First-principles data

DFT (PBEsol) gives gamma-TaNO (+0.8% uniaxial strain along [001]) a maximum distance from N to its first-shell neighbors of 2.203 Å and a mean ε_trans of -0.257 %.